Within r2SCAN+rVV10, Ta3Te4S2 in #156 is found to have a magnetization of 0.11 T and a spin polarisation P(EF) of -28 %.
Within r2SCAN+rVV10, NaInTaCl6 in #163 is found to have a magnetization of 0.046 T.
Within r²SCAN, CoV3S8 in #186 is found to have a magnetization of 0.11 T and a spin polarisation P(EF) of 96 %.
Within r²SCAN, MnFe14Ir in Cmmm is found to have a magnetization of 2.52 T and a spin polarisation P(EF) of -57 %.
K4Cu3MgF12 in #65 was studied in r²SCAN, where its magnetization equals 0.14 T and its spin polarisation P(EF) equals -100 %.
Cs3CeAc2O6 in #12 was studied in r2SCAN+U, where its magnetization equals 0.044 T.
Within r²SCAN, V6SnSi in #200 is found to have a magnetization of 0.15 T and a spin polarisation P(EF) of -46 %.
KMnHP3O10 in #2 was studied in r2SCAN+U, where its magnetization equals 0.22 T.
RbEuZrF7 in Cmcm was studied in r²SCAN, where its magnetization equals 0.45 T.
NaFe2O3 in P21/m was studied in r2SCAN+U, where its magnetization equals 0.18 T.
Within r2SCAN+U, Ba3U2NpO9 in #164 is found to have a magnetization of 0.31 T.
Ba6AuAs in #163 was studied in r²SCAN, where its magnetization equals 0.003 T.